Off-center Mo on Co's site in CoSi2 (space group Fm-3m) was studied in RPBE (remark: not checked against measurements), where its formation energy above that of the most favorable Mo site, at the Co-rich extreme where the formation energy of a native defect falls to zero equals 1.53 eV, its formation energy above that of the most favorable Mo site, at the Si-rich extreme where the formation energy of a native defect falls to zero equals 0.62 eV and its formation energy relative to the most stable Mo site, at the midpoint of the chemical potential range equals 1.08 eV.

Within RPBE, a Mo dopant on a Ni site in nickel monoaluminide (space group Pm-3m) (remark: not checked against measurements) is found to have a formation energy above that of the most favorable Mo site, at the Ni-rich extreme where the formation energy of a native defect falls to zero of 0.59 eV, a formation energy above that of the most favorable Mo site, at the Al-rich extreme where the formation energy of a native defect falls to zero of 0.00 eV and a formation energy relative to the most stable Mo site, at the midpoint of the chemical potential range of 0.00 eV.